Simulation summary

r2SCAN molecular dynamics predicts that one impact of a neutral 15 eV Ar atom on p(2×2)-reconstructed Si(100) (initially bare, buckled dimers) after an uptake of 13.5 F atoms nm⁻² (incident along the normal, aimed at a point 0.1 Å from the highest atom, which is F, on a line that passes 0.10 Å from F 1.0 Å above the top and 1.01 Å from Si 0.2 Å below the top, slab at 0 K) (remark: not checked against measurements; one trajectory, not a mean) has an exit angle of the reflected Ar (from the normal) of 5 degrees and a scattering angle of the reflected Ar (from its incident direction) of 175 degrees.